Calculated properties

fluorinated α-Al₂O₃(11̄02) slab, 8.2 F nm⁻² terminal and 8.2 F nm⁻² bridging, recoil ejection of O from the surface, primary knock-on atom O, 2.41 Å deeper than the outermost atom, 4 O–Al bonds to the slab, directed along the normal toward vacuum, 1.22 nm² cell, 0 K | r2SCAN | mean length of its O-Al bonds to the surface (before the kick): 1.92 Å | Bader charge of the kicked O (before the kick): -1.66 e | mean Bader charge of the Al bonded to it (before the kick): 2.51 e